Computed values

| Formula | Symmetry | Method | Result |
|---|---|---|---|
| C15H15Br2NO4 | P-1 | r2SCAN+rVV10 | occupation n_2p per N atom 3.2; occupied N 2p band center relative to the valence band maximum -6.26 eV; occupation n_4p per Br atom 5.0; occupied Br 4p band center relative to the valence band maximum -2.55 eV |
| Mo₇Tl₂O₂₂ | C2/c, no. 15 | r2SCAN shifted to the HSE06 gap | long-wavelength refractive index 2.19; optical dielectric constant 4.80; n at 589 nm 2.28; long-wavelength birefringence 0.093; Δn at 589 nm 0.104; Abbe number 19 |